compound & space group & system & theory & remark & result & experiment \\
\hline
(10$\bar{1}$0) SrNiCu$_2$ surface & R$\bar{3}$m, #166 & slab thickness = 3.6 Å & DFT-HSE06 & - & DOS within ~0.2 eV of E$_F$ 0.653 states/eV per atom & - \\
CaSn$_2$Bi$_2$ & R$\bar{3}$m, #166 & - & DFT-r2SCAN & - & ΔE$_f$ -0.31 eV per atom & - \\
Ta3NbSe3S3 & Pm & - & PET-OMat-S (machine-learned potential) & - & bulk modulus B 78 GPa & - \\
Mg$_5$Au$_6$Ga & C2/m, #12 & neutral Au vacancy defect ($\mathrm{Vac_{Au}}$) (next to 6 Au, 2 Ga and 6 Mg), 24 atoms per supercell, pure elements as reference & MACE-MPA-0 (machine-learned potential) & - & energy of formation 0.81 eV & - \\
Ta$_2$Co$_3$Ni$_3$Al$_4$ & I4/mmm, #139 & - & TM & doubtful: it includes the strain energy of another functional's geometry & mixing energy relative to TaCo$_3$Al$_2$ and TaNi$_3$Al$_2$ in the P4/mmm structure 12.65 meV per atom & - \\
(010) Ga$_5$P$_2$Sb$_3$ surface & Imm2, #44 & slab thickness = 10.3 Å & HSEsol & - & ionization potential (IP) 5.13 eV & - \\
Ti5NbC3 & C2/m & Mg substituting for Ti (site 2 of 4), 1 in 20 & DFT-r2SCAN & - & energy of substitution 2.11 eV & - \\
(110) TiPtCuAl surface & F$\bar{4}$3m, #216 & slab thickness = 4.3 Å & DFT-HSE06 & - & work function Φ 4.56 eV & - \\
V5Si & Cmmm & (010) surface, 12.2 Å film & DFT-HSE06 & - & work function Φ 5.03 eV & - \\
Ru$_3$Ir & P$\bar{6}$m2, #187 & - & DFT-PBEsol & - & volume 13.5 A^3/atom & - \\
NiAl$_2$ & I4/mmm, #139 & In on the Al site ($\mathrm{In_{Al}}$) (10-fold site), substituted fraction x = 1/20 & BEEF-vdW & doubtful: it includes the strain energy of another functional's geometry & energy of substitution 0.84 eV & - \\
Cd$_5$Zn$_3$S$_7$Se & P3m1, #156 & neutral Cd vacancy defect ($\mathrm{Vac_{Cd}}$) (site 3 of 5), simulation box of 48 atoms & DFT-HSE06 & doubtful & total magnetic moment per cell 0.000 μ_B; largest local magnetic moment (spin contribution) 0.133 μ_B & - \\
(110) Pd$_8$Sn surface & I4/mmm, #139 & slab thickness = 11.7 Å & DFT-PBEsol & - & work function Φ 5.07 eV & - \\
Tl$_2$ZrBr$_6$ & R$\bar{3}$, #148 & - & GW (G0W0@r2SCAN) & - & theoretical largest E$_g$ near the Fermi energy 4.258 eV; theoretical energy gap between occupied and unoccupied states 4.258 eV & - \\
Ta$_3$Nb$_5$P$_8$ & Amm2, #38 & W on the Nb site ($\mathrm{W_{Nb}}$) (site 3 of 4), substituted fraction x = 1/10 & DFT-HSE06 & doubtful: the cell isn't fully relaxed & theoretical energy gap between occupied and unoccupied states 0.000 eV & - \\
AgSe$_2$O$_5$ & P$\bar{1}$, #2 & Zn on the Ag site ($\mathrm{Zn_{Ag}}$), substituted fraction x = 1/4 & rVV10 & - & energy of substitution -2.35 eV & - \\
Al$_2$PAs & P$\bar{4}$m2, #115 & neutral P vacancy defect ($\mathrm{Vac_{P}}$), simulation box of 32 atoms & DFT-PBEsol & doubtful: the moment doesn't fit the electron count, so bands are partly filled on this k-mesh & total magnetic moment per cell 0.706 μ_B; largest local magnetic moment (spin contribution) 0.031 μ_B & - \\
Sr2GaGeN & P21/m & - & DFT-PBEsol & - & theoretical energy band gap 0.00 eV & - \\
Mg2NF & Fd-3m & - & LC-ωPBE & - & theoretical energy band gap 7.42 eV & - \\
cubic BaZrO3 & Pm-3m & Na substituting for Ba, 1 in 8 & DFT-PBEsol & - & theoretical largest E$_g$ near the Fermi energy 3.302 eV; theoretical energy gap between occupied and unoccupied states 0.000 eV & undoped BaZrO3 (cubic perovskite, Pm-3m): band gap 5.33 eV \\
(001) Y$_2$GaTe surface & Cmcm, #63 & slab thickness = 6.2 Å & DFT-HSE06 & - & DOS within ~0.2 eV of E$_F$ 0.937 states/eV per atom & - \\
La$_2$Ir$_4$InAs$_3$ & P$\bar{4}$m2, #115 & - & r2SCAN+SOC & - & DOS within ~0.4 eV of E$_F$ 0.463 states/eV per atom & - \\
LiHFeAsO$_5$ & P$\bar{1}$, #2 & N on the O site ($\mathrm{N_{O}}$) (site 4 of 5), substituted fraction x = 1/20 & DFT-r2SCAN & not the ground state; doubtful: a label or description may not fit the structure that was computed & mean separation between the doped site and its nearest neighbour (NN) 1.764 Å & - \\
(101) Hf$_4$MoGe$_3$ surface & I4/mcm, #140 & slab thickness = 4.7 Å & PET-OMAD-S (machine-learned potential) & - & surface energy γ 1.85 J/m2 & - \\